LiBrF4 (space group C2/c) by r2SCAN meta-GGA -> electron effective mass 2.10 electron masses
NiPt3Ge2 (space group Ibam) by r2SCAN meta-GGA -> electrons per atom (filled shells, Ge 4p) 2.9, band centre from the Fermi level (filled shells, Ge 4p) -5.22 eV
C7H8Cu2N16 (space group P-1) by r2SCAN+rVV10 -> mean Bader charge (Cu) 1.11 e, mean Bader charge (C) 0.36 e, mean Bader charge (N) -0.37 e, mean Bader charge (H) 0.14 e
PuSe2IBr (space group P-1) by r2SCAN+rVV10 -> field gradient Vzz (I) -16.7 ×10²¹ V/m², field gradient's asymmetry (I) 0.64, quadrupole coupling size (I) 278 MHz, highest NQR line (I) 78.0 MHz, field gradient Vzz (Br) 8.52 ×10²¹ V/m², field gradient's asymmetry (Br) 0.84